Computed values

Q: What does GGA-PBEsol give for Ba2LaTaO6 (C2/m)?
A: The lowest zone-center optical phonon frequency (negative if imaginary) is 64.79 1/cm.

Task: estimate the r²SCAN result for Y2Pt2Sn (Immm).
Answer: E_f -1.18 eV per atom

Q: What does GW (G0W0 from r2SCAN) give for LaYO3 (P-3m1) (at 2.5 GPa)?
A: The calculated electronic band gap is 5.51 eV.

Q: What does GGA-PBEsol give for In2SnTe3S2 (#1)?
A: The atomic volume is 36.0 A^3/atom.